Computed values

La2Sc2O (P4/mmm) was studied in r2SCAN, where its per-atom electron population of the occupied O(2p) states equals 4.8 and its occupied O 2p band centre relative to E_F equals -5.33 eV.